Computed values

HISS predicts that AgSnMnTe3 (P21/m, no. 11) has a net magnetization of 0.67 μB/atom. DFT-r2SCAN gives a (100) film of Co3Ga (about 7 Å thick) a net magnetization of 1.29 μB/atom. r2SCAN+D3(BJ)-ATM gives the (001) surface of Cs2VF4 (I4/mmm) (21.9 Å film) (remark: not the ground state) a net magnetization of 0.43 μB/atom. DFT-PBEsol predicts that Rb2ReCl6 (Fm-3m) (remark: not the ground state) has a net magnetization of 0.33 μB/atom. r2SCAN+rVV10 predicts that the (0001) facet of Fe3As (P63/mmc, no. 194) (4.2 Å film) has a net magnetization of 2.22 μB/atom. HISS gives the (100) facet of MnFeAl2 (I-4m2, no. 119) (3.6 Å film) a net magnetization of 1.51 μB/atom. DFT-HSE06 predicts that CeY3S6 (P21/m, no. 11) has a net magnetization of 0.10 μB/atom. DFT-r2SCAN gives the (110) facet of BaMnAs2O8 (C2/m, no. 12) (8.9 Å film) (remark: not the ground state) a net magnetization of 0.25 μB/atom. DFT-r2SCAN gives a two-dimensional (2D) nanosheet of MnC2O6 (R-3, no. 148) (2 layers) a net magnetization of 0.33 μB/atom. GAM predicts that the (110) facet of Mn4FeNi5 (C2/m, no. 12) (7.7 Å film) has a net magnetization of 2.24 μB/atom. DFT-HSE06 predicts that MoBiO4 (Pnc2, no. 30) has a net magnetization of 0.17 μB/atom. DFT-r2SCAN predicts that the (11-20) facet of CoAg2Cu (R3m, no. 160) (5.4 Å film) has a net magnetization of 0.50 μB/atom.